Calculated properties

According to DFT-LDA, CsLaHgBr6 [P312] (at 1 GPa) has a mean atomic volume of 35.9 Å3/atom.